## alpha-alumina, P at the Al position, charge -1, spin 1/2, about C3 symmetry, nucleus: Al with 6 O at 1.79 to 2.06 Å, 2.96 Å from the atom with the most spin, mean of 3 alike
HSE06 results
quadrupole coupling eQVzz/h of ²⁷Al: -3.67 MHz
field-gradient asymmetry η: 0.70
net spin on the atom (in its Voronoi cell): 0.001 electrons